First-principles data

Within r2SCAN, Al1 O6 Ta1 Yb2 (P2₁/c) is found to have an electronic permittivity by r2SCAN of 9.69.

Within r²SCAN+rVV10, K1 O1 Te2 Ti2 (P4/mmm) is found to have a volume of 23.2 Å³ per atom.